DFT results

At the optB88-vdW//r²SCAN+rVV10 level, the reaction MoO2Cl2 → MoOCl2* + O* at a full inhibitor layer of pyridine (bound by pyridine → C5H4N* + ½ H2; 4.7 per nm²) on bare W(110) (1.48 nm² cell) (remark: not checked against measurements; the inhibitors move aside, over an unknown barrier; the top may be a constrained point on the way into the layer) shows a transition-state energy (relative to the separated reactants) of -0.33 eV and a shift of the transition-state energy by the inhibitor (inhibited less uninhibited surface, each at its best site) of 3.96 eV.
At the HSE06 on r²SCAN geometries level, an O atom (bonded to 2 In and 2 Zn; 2.89 Å from the defect) at interstitial H (charge +1; as a hydroxyl; nearest metals Ga at 2.5 Å, Ga at 2.6 Å, Ga at 2.7 Å, In at 2.8 Å and Zn at 2.8 Å) in amorphous InGaZnO4 (cooled at 270 K/ps) (remark: such values missed their lab check; a learned potential made the glass; the sign means little, as η is near 1) shows a quadrupole coupling C_Q of ¹⁷O of -2.92 MHz.
At the scalar-relativistic Hartree-Fock level, a free pair of neutral calcium and yttrium atoms (collision: head-on, energy: CM frame, electronic state: lowest found) (remark: not checked against measurements) shows a distance of closest approach (at 1 eV) of 2.583 Å, a distance of closest approach (at 3 eV) of 2.237 Å, a distance of closest approach (at 10 eV) of 1.800 Å, a distance of closest approach (at 30 eV) of 1.448 Å, a distance of closest approach (at 100 eV) of 1.094 Å and a distance of closest approach (at 300 eV) of 0.822 Å.
At the r2SCAN level, Ni3Sb (space group Pmmn, #59) (a < b setting) (remark: not checked against measurements) shows a product ρλ of resistivity and mean free path (constant mean free path, along a) of 6.82 ×10⁻¹⁶ Ω m², a product ρλ of resistivity and mean free path (constant mean free path, along b) of 11.4 ×10⁻¹⁶ Ω m², a product ρλ of resistivity and mean free path (constant mean free path, along c) of 8.75 ×10⁻¹⁶ Ω m² and a product ρλ of resistivity and mean free path (constant mean free path, averaged over directions) of 8.61 ×10⁻¹⁶ Ω m².
At the rev-vdW-DF2//r²SCAN+rVV10 level, the reaction MoO2Cl2 → MoOCl2* + O* at a full inhibitor layer of HCOOH (bound by HCOOH → CHO2* + ½ H2; 7.2 per nm²) on clean Mo(110) surface (lateral cell area: 1.54 nm²) (remark: not checked against measurements; from a constrained structure, not a true saddle; the adsorbed precursor is ionized, so this holds only at about one per cell) shows an activation barrier (from the adsorbed state) of 0.60 eV.
At the r2SCAN level, the metal with the most spin at an O vacancy (charge +1) in amorphous multicomponent oxide with In, Ga and Zn cations in a mole ratio of 1:1:2 (remark: not checked against measurements; a learned potential made the glass; this method's Ga and In couplings were 30 to 70% too small in two measured radicals; the isotropic part lacks core polarization; such forms are almost never the stable ones; some sites may ionize in a larger cell; some sites aren't minima in HSE06) shows an isotropic ⁶⁹Ga hyperfine coupling (mean over 17 sites where that is Ga) of 1327 MHz, an isotropic ⁶⁹Ga hyperfine coupling (lowest of 17 sites where that is Ga) of 725 MHz, an isotropic ⁶⁹Ga hyperfine coupling (highest of 17 sites where that is Ga) of 2021 MHz and a scatter (1σ) of the isotropic ⁶⁹Ga hyperfine coupling (over 17 sites where that is Ga) of 406 MHz.
According to LAK + Boltzmann transport with a constant relaxation time, TaNiP2 (space group Pnma, #62) (after r2SCAN structural relaxation, unit cell with b < a < c) (remark: the same calculation in r2SCAN missed its lab check on Hall coefficients for a constant mean free path) has an ordinary weak-field Hall coefficient at 295 K (negative if electron-like) (field along a) of 10.4 ×10⁻¹⁰ m³/C, an ordinary weak-field Hall coefficient at 295 K (negative if electron-like) (field along b) of 3.18 ×10⁻¹⁰ m³/C, an ordinary weak-field Hall coefficient at 295 K (negative if electron-like) (field along c) of 0.475 ×10⁻¹⁰ m³/C and an ordinary weak-field Hall coefficient at 295 K (negative if electron-like) (averaged over directions) of 4.69 ×10⁻¹⁰ m³/C.
At the r2SCAN level, (Mg, Hf)-codoped w-AlN with Mg on 12.5% and Hf on 12.5% of cation sites (σ = 0, single SQS configuration, Al36Mg6Hf6N48) shows a longitudinal sound speed along c at open circuit of 8.24 km/s.
At the HSE06-D3//r²SCAN+rVV10 level, SiH3(NiPr2) adsorbed on OH-terminated amorphous SiO2 (4.1 OH nm⁻²) (coverage 0.69 per nm², reacted: split into SiC6H16N (on O) and H (on Si), 1 Si-H bond opened) (remark: the same calculation in r2SCAN+rVV10 missed its lab check; one small patch, and a learned potential made the glass; the surface is metastable, as it has a lower form; other products may be lower) shows a reactive adsorption energy from the gas (negative if exothermic) of -1.76 eV.
According to scalar-relativistic ωB97M-V, a free pair of neutral phosphorus and yttrium atoms (lowest potential curve found, separated-atom asymptote set to zero) (remark: not checked against measurements) has an interaction energy (0.5 Å apart) of 1155.8 eV, an interaction energy (0.6 Å apart) of 652.0 eV, an interaction energy (0.7 Å apart) of 402.6 eV, an interaction energy (0.8 Å apart) of 265.3 eV, an interaction energy (0.9 Å apart) of 176.9 eV and an interaction energy (1 Å apart) of 117.0 eV.
According to PBEsol, perovskite SrTiO3 with 1 Zr for Ti in 4 formula units ((001) film at -2% biaxial strain, space group P4, pseudocubic axes a ≤ b, single domain at 0 K and fixed strain) (remark: the same calculation in r2SCAN+rVV10 missed its lab check; for one orientation of the dopants; the cell is polar, so this may be a frozen ferroelectric's response; omits the quantum motion that keeps real SrTiO3 non-polar) has a permittivity between fields of ±1 MV/cm (normal to the film) of 42.4, a polarization induced by 1 MV/cm (normal to the film, in the stiffer sense) of 3.55 μC/cm² and an energy density stored at 1 MV/cm (normal to the film, in the stiffer sense) of 1.75 J/cm³.
According to r²SCAN+rVV10, B-doped rutile TiO2 with 1 B replacing Ti and 1 interstitial H per 8 formula units (stress-free P1 structure, lowest-energy arrangement identified) (remark: not checked against measurements) has a share of O in the valence band edge of 0.96 and a share of Ti in the conduction band edge of 0.95.
According to PBE0-D3(BJ), the gas-phase reaction AlH3(NHMe2) → AlH3 + HNMe2 has a Al-N distance to the leaving ligand in the reactant of 2.043 Å, a total Wiberg-Mayer bond order to the leaving ligand of 0.42, a relaxed force constant of the bond that breaks of 122 N/m, a Bader charge on the leaving ligand in the reactant of 0.01 e and an electronic dissociation energy to unrelaxed fragments of 167 kJ/mol.
According to r²SCAN + transition-state theory with r²SCAN vibrations, a Hf vacancy (VHf) in Al3Hf (space group I4/mmm, #139) (D0_22 structure) (remark: this method missed its lab check on diffusion in compounds) has a log10 of the defect's own diffusion coefficient in cm²/s at 300 °C (in the basal plane) of -26.9.
According to ωB97M-V//ωB97X-D3(BJ), the gas-phase dissociative electron attachment e⁻ + Si(OH)(OEt) → Si(OEt)⁻ + OH (remark: not checked against measurements) has a thermochemical threshold energy at 0 K of 5.03 eV.
At the ωB97M-V/SMD//B3LYP-D4 level, Si(OH)3–N(CH3)2 + H3O⁺(aq) (Si–N acid hydrolysis, SiCN cluster model) (plus 3 explicit H2O, etchant conc. 1 M, proceeding associatively) (remark: this method missed its lab check; ωB97M-V's Si-N barriers are far below those from measured etch rates) shows a Gibbs energy barrier at 25 °C (largest rise from the reactants or any minimum reached first) of 30.7 kJ/mol and a log10 of the Eyring rate per bond in s⁻¹ (25 °C, 1 mol/L of etchant) of 7.4.